First-principles data

TaMo2B2 (P4/mbm); the bands' velocities (r2SCAN, with PBEsol's spin-orbit correction); Drude plasma frequency from r2SCAN, SOC-corrected where applicable: 4.60 eV
KTlBi (C2/m); the bands' velocities (r2SCAN, with PBEsol's spin-orbit correction); Drude plasma frequency from r2SCAN, SOC-corrected where applicable: 2.00 eV
W2Tc3Al (P4/mmm); the bands' velocities (r2SCAN, with PBEsol's spin-orbit correction); Drude plasma frequency from r2SCAN, SOC-corrected where applicable: 3.73 eV
Hf3CuO (Cmcm); the bands' velocities (r2SCAN, with PBEsol's spin-orbit correction); Drude plasma frequency from r2SCAN, SOC-corrected where applicable: 3.40 eV
Mg3Ir2In2 (R-3m); the bands' velocities (r2SCAN, with PBEsol's spin-orbit correction); Drude plasma frequency from r2SCAN, SOC-corrected where applicable: 4.61 eV
ThHfN2 (R-3m); the bands' velocities (r2SCAN, with PBEsol's spin-orbit correction); Drude plasma frequency from r2SCAN, SOC-corrected where applicable: 4.81 eV
GeSiTe3 (P-31m); the bands' velocities (r2SCAN, with PBEsol's spin-orbit correction); Drude plasma frequency from r2SCAN, SOC-corrected where applicable: 2.32 eV
HfZr7 (P-6m2), spin-orbit: if heavy; the bands' velocities (r2SCAN, with PBEsol's spin-orbit correction); Drude plasma frequency from r2SCAN, SOC-corrected where applicable: 3.81 eV
ZrTaSi (Pnma); the bands' velocities (r2SCAN, with PBEsol's spin-orbit correction); Drude plasma frequency from r2SCAN, SOC-corrected where applicable: 3.16 eV
Hf6CN2 (P-31m); the bands' velocities (r2SCAN, with PBEsol's spin-orbit correction); Drude plasma frequency from r2SCAN, SOC-corrected where applicable: 3.59 eV
Sc2SbS (R-3m), spin-orbit: if heavy; the bands' velocities (r2SCAN, with PBEsol's spin-orbit correction); Drude plasma frequency from r2SCAN, SOC-corrected where applicable: 3.85 eV
FeB-type hafnium monosilicide; the bands' velocities (r2SCAN, with PBEsol's spin-orbit correction); Drude plasma frequency from r2SCAN, SOC-corrected where applicable: 2.40 eV